Calculated properties

According to r²SCAN, a neutral missing sodium atom (VNa) (site 2 of 2) in Na2ZnGeO4 [Pc] (32 atoms per supercell) has a total spin magnetic moment of the cell of 1 Bohr magnetons and a maximum spin magnetic moment on a single atom of 0.125 Bohr magnetons. At the BEEF-vdW level, a neutral missing phosphorus atom (VP) in Zr4PN2 [Cmcm] (vs. pure elements, 28 atoms/cell) (remark: doubtful: it includes the strain energy of another functional's geometry) shows a ΔE_f of 3.11 eV. At the PET-OMat-S (machine-learned potential) level, Sn substituting for Sb in Sr2ScSbO6 [C2/m] (1 in 4) shows a ΔE_sub of 0.95 eV. According to LDA+U, the K2NiO2(110) surface [I4/mmm] (thickness t = 8.3 Å) has a conduction band minimum below the vacuum level of 2.55 eV. At the HSE12s level, the MgSc4Al5(110) surface [P4/mmm] (thickness t = 6.7 Å) (remark: doubtful: it includes the strain energy of another functional's geometry) shows an E_surf of 1.19 J/m2. According to PBEsol, Y2ScNiZn2 [P2/m] has a bulk modulus B of 79 GPa. At the r²SCAN level, a neutral Ga interstitial in SrPd2ZnGa [I-4m2] (25-atom cell, from the pure elements) shows a ΔE_f of 0.76 eV. According to PBEsol, the CuP2(001) surface [P2_1/c] (thickness t = 6.9 Å) has a work function of 5.27 eV. According to r²SCAN, CuZn2P2O8 [P-1] has a m_h* (harmonic average over directions) of 2.207 m0 and a maximum spin magnetic moment on a single atom of 0.703 Bohr magnetons. At the r²SCAN level, Ni6Cu4AlGa [C2/m] (remark: doubtful: it includes the strain energy of another functional's geometry) shows an energy relative to the composition-weighted average of Ni3Cu2Ga and Ni3Cu2Al in their P-3m1 forms of -0.136 meV/atom. At the PBEsol level, aluminum replacing platinum (AlPt) in Y5Pt2Ag [Fmmm] (1 in every 8 substituted) shows a ΔE_sub of 2.13 eV. According to PET-OMAD-S (machine-learned potential), BeCdSSe [P3m1] (remark: without LO-TO splitting) has a top zone-centre optical mode of 516 cm⁻¹.